Simulation summary

Formula & Space group & System & Functional & Remark & Overall reaction energy per atom removed [eV] \\
\hline
fluorinated bixbyite In2O3(111), with 3.4 F per nm² & - & reaction In* + 3 F* + 2 H(Me2amd)(g) → In vacancy + InF(Me2amd)2(g) + 2 HF(g) (Me2amd = N,N'-dimethylacetamidinate) at a top In atom (originally bonded to 3 O and 3 F), 1.78 nm² cell & r2SCAN+rVV10 & this method missed its lab check on which materials etch & 5.81 \\
bulk MgF2 & P42/mnm & etch reaction MgF2(s) + HI(g) → MgFI(g) + HF(g) & rev-vdW-DF2//r2SCAN+rVV10 & only r2SCAN+rVV10 has a lab check's verdict & 3.63 \\
Co(0001) with an adatom & - & reaction Co* + Htfac(g) → Co(tfac)(g) + 0.5 H2(g) (tfac = trifluoroacetylacetonate) at the added Co atom (originally bonded to 3 Co), 1.31 nm² cell & r2SCAN+rVV10 & not checked against measurements & 1.92 \\
(010) YF$_{3}$ & - & reaction Y* + 3 F* + 3 Ga(NMe2)3(g) → Y vacancy + Y(NMe2)3(g) + 3 GaF(NMe2)2(g) at a top Y atom (originally bonded to 8 F), periodic surface cell, 1.66 nm² in area & ωB97M-V//r2SCAN+rVV10 & r2SCAN+rVV10 missed its lab check on which materials etch & 8.99 \\